DFT results

At the AM05 level, ordered Hf0.25Ti0.5Zr0.25O2 (Amm2) (remark: doubtful: the cell and its end members may not have kept one structure) shows an alloy formation enthalpy from the Amm2 parent compounds Hf3ZrO8 and Ti3ZrO8 of 45.34 meV/atom.